| crystal | space group | case | functional | result |
|---|---|---|---|---|
| Ta5Ru | Cmmm | +3% uniaxial strain along [100] | r²SCAN | largest Ru–ligand distance in the first coordination shell 2.879 Å; average transverse strain -0.898 % |
| RuGe2 | C2/m | at 15 GPa | r²SCAN | largest Ru–ligand distance in the first coordination shell 2.989 Å; volume change -7.648 % |
| YRuO3 | Pnma | +2.4% biaxial strain in the (010) plane | PBEsol | largest Ru–ligand distance in the first coordination shell 2.099 Å; strain perpendicular to the (010) plane -2.212 % |
| Ti5Ru | Cmmm | +1% uniaxial strain along [100] | r²SCAN | largest Ru–ligand distance in the first coordination shell 2.756 Å; average transverse strain -0.259 % |